Within DFT (r2SCAN), the neutral Va(Co) defect in tetragonal CoPd6Zn (space group P4/mmm) (32 atoms per supercell) is found to have a mean outward shift of the defect site's first shell of neighbours of -0.007 Å and a largest shift of a host atom of 0.044 Å.

Within DFT (r2SCAN), the neutral Va(Pt) defect (site 3 of 4) in tetragonal Pt9Cu2In (space group P4/mmm) (24 atoms per supercell) is found to have a mean outward shift of the defect site's first shell of neighbours of -0.040 Å and a largest shift of a host atom of 0.065 Å.

Within DFT (r2SCAN), the neutral Va(Ru) defect (next to 6 Ru, 1 Sc and 7 Sn) in trigonal ScRu3Sn2 (space group P-3m1) (36 atoms per supercell) is found to have a mean outward shift of the defect site's first shell of neighbours of -0.011 Å and a largest shift of a host atom of 0.028 Å.

Within DFT (r2SCAN), the neutral Va(Si) defect in monoclinic Sc4SiTe3 (space group P2/c) (32 atoms per supercell) is found to have a mean outward shift of the defect site's first shell of neighbours of 0.186 Å and a largest shift of a host atom of 0.331 Å.

Within DFT (r2SCAN), the neutral Va(Fe) defect (next to 4 Fe and 8 Mn) in orthorhombic Mn5Fe3 (space group Cmmm) (32 atoms per supercell) (remark: doubtful: the cell may not be fully relaxed) is found to have a mean outward shift of the defect site's first shell of neighbours of -0.011 Å and a largest shift of a host atom of 0.053 Å.

The neutral Va(Si) defect (site 4 of 4) in tetragonal Ge3Si7 (space group I-4m2) (50 atoms per supercell) was studied in DFT (r2SCAN), where its mean outward shift of the defect site's first shell of neighbours equals -0.542 Å and its largest shift of a host atom equals 2.036 Å.

The neutral Va(O) defect (site 9 of 9) in monoclinic La4Y2O9 (space group Cm) (30 atoms per supercell) was studied in hybrid DFT (HSE06), where its mean outward shift of the defect site's first shell of neighbours equals 0.016 Å and its largest shift of a host atom equals 0.085 Å.

Within DFT (r2SCAN), a neutral Pd-on-Cu antisite in RhPdCuAl (space group F-43m) (32-atom cell) is found to have a mean outward shift of the defect site's first shell of neighbours of 0.060 Å and a largest shift of a host atom of 0.069 Å.

The neutral Va(Ca) defect in tetragonal Ca2Au4Ga3Sn (space group P-4m2) (30 atoms per supercell) was studied in DFT (r2SCAN), where its mean outward shift of the defect site's first shell of neighbours equals 0.000 Å and its largest shift of a host atom equals 0.147 Å.

The neutral Va(Ca) defect (12-fold site) in monoclinic Li4Ca3Si2N6 (space group C2/m) (30 atoms per supercell) was studied in DFT (r2SCAN), where its mean outward shift of the defect site's first shell of neighbours equals -0.003 Å and its largest shift of a host atom equals 0.268 Å.

The neutral Va(Zn) defect (site 2 of 2) in tetragonal Mg3Cd3Zn2S8 (space group P-4) (32 atoms per supercell) was studied in DFT (r2SCAN) (remark: doubtful: the cell, or its vacuum, may be too small for this result), where its mean outward shift of the defect site's first shell of neighbours equals 0.475 Å and its largest shift of a host atom equals 0.480 Å.

Within DFT (r2SCAN), a neutral Mo vacancy (site 5 of 5) in WMo11 (space group Immm) (24-atom cell) is found to have a mean outward shift of the defect site's first shell of neighbours of -0.017 Å and a largest shift of a host atom of 0.022 Å.